crystal; space group; method; result
rhombohedral Pt7Eu3B2; #166; r2SCAN meta-GGA; magnetization M 1.7 μB/atom
BaPd2GeSb; P4/nmm; r2SCAN meta-GGA; "average net Bader charge per Ba atom 1.28 e; average net Bader charge per Pd atom -0.59 e; average net Bader charge per Ge atom -0.01 e; average net Bader charge per Sb atom -0.08 e"